Calculated properties

amorphous SiO2 with 4.1 OH per nm², carrying the product of O-H* + Ru(EtCp)(dmpd) → O-Ru(EtCp)* + Hdmpd, reaction Ru(EtCp)* + H2 → RuH* + EtCpH, 1.45 nm² cell | HSE06-D3(BJ)//r2SCAN+rVV10 (remark: not checked against measurements; a structure isn't fully relaxed; one patch of a glass that a learned potential made; the precursor's own reaction is doubtful; the reference surface isn't in its lowest form; the reference surface relaxed to a lower form; the slab has a lower form) | energy of the separated products relative to the separated reactants: 3.65 eV | gaseous product desorption energy: 3.64 eV
P63mc 4H-SiC with 1.56% substitution of C by As (7.6×10²⁰ cm⁻³), neutral dopant in a periodic supercell, hexagonal site with 4 Si neighbors, undoped r2SCAN lattice parameters, 3m site symmetry, without SOC | TASK on r2SCAN geometries (remark: not checked against measurements; another form is close in energy, and other methods may prefer it) | shift with doping of the lowest-lying state of the split conduction band minimum (CBM): -0.307 eV | Bloch spectral weight of the lowest-lying level of the split CB edge: 28 % | doping-induced shift of the second-lowest level of the split conduction band edge: -0.003 eV | spectral weight of the second-lowest level formed by splitting of the conduction band edge E_c: 71 %
reaction AlCl₂* + CuCl* → AlCl₃* + Cu* on the Al-terminated θ-CuAl₂(001) surface | r2SCAN+rVV10//rev-vdW-DF2 (remark: the same calculation in rev-vdW-DF2 missed its lab check) | activation barrier with respect to the separately adsorbed reactants: 0.36 eV
α-Al₂O₃ (R3̄c), sulfur at the oxygen position, uncharged | PBEsol | S-Al bond length (2 nearest Al atoms): 2.09 Å | S–Al bond-stretching stiffness for each of the 2 Al atoms closest to S: 15.7 eV/Å² | S–Al distance (3rd to 4th nearest Al atoms): 2.18 Å | spring constant for stretching between sulfur and the 3rd to 4th closest aluminum atoms: 10.3 eV/Å²
surface reaction CH₃CN(ads) + O(ads) → CH₂CN(ads) + OH(ads) on Ni(111) | harmonic transition-state theory on r2SCAN+rVV10//rev-vdW-DF2 (remark: the same calculation in rev-vdW-DF2 missed its lab check on barriers) | log10 of the forward rate constant in s⁻¹ at 200 °C, per site at unit coverages: 1.1 | log10 of the forward rate constant in s⁻¹ at 300 °C, per site at unit coverages: 3.2 | log10 of the forward rate constant in s⁻¹ at 400 °C, per site at unit coverages: 4.6 | base-10 logarithm of the per-site reverse rate constant in s⁻¹ at 300 °C and unit coverages: 5.6
polar orthorhombic (Pca21) HfO2 with Mg on 3.12% of the cation sites and compensating vacancies on 1.56% of the O sites, (111) film at -1% biaxial strain, one quasi-random Hf31MgO63 cell, uniform polarization reversal with the polar and spacer layers swapping roles | PBEsol (remark: the same calculation in r2SCAN+rVV10 missed its lab check; another path to the same state is lower; real films switch at far lower fields) | intrinsic E_c from the steepest slope of the path (forward): 13.9 MV/cm | intrinsic coercive field from max. dE/dP along the path, backward switching: 10.1 MV/cm
W(110) with 5.3 Cl/nm² on the terrace, etch step *WCl5 + *Cl → WCl6(g) (the W is an adatom, and takes Cl from the terrace), 1.13 nm² supercell | RPBE//r2SCAN+rVV10 (remark: not checked against measurements) | E_rxn to the isolated products: 2.65 eV | ΔE_rxn before desorption of the products: 2.04 eV | energy change on desorption of the gaseous product: 0.61 eV | reaction energy to the adsorbed product in its lowest form found: 1.19 eV | negative of the adsorption energy of the gaseous product in its most stable adsorbed form found: 1.45 eV
Sb-substituted NiSi₂(111) (Si-terminated, one Si → Sb, site depth 3.0 Å) | RPBE on rescaled rev-vdW-DF2 geometries (remark: the same calculation in rev-vdW-DF2 missed its lab check on pure metals) | E_subst for Sb replacing Si, with μ(Sb) = E(SbH₃, gas) − (3/2)E(H₂, gas) and μ(Si) = E(solid Si) per atom: 0.71 eV | impurity segregation energy, E(this site) − E(same site type 4.6 Å deep): -0.02 eV